Computed values

| formula | symmetry | system | method | electron work function [eV] |
|---|---|---|---|---|
| Zr$_{3}$PtC | Pnma | (001) slab | r2SCAN+rVV10 | 2.81 |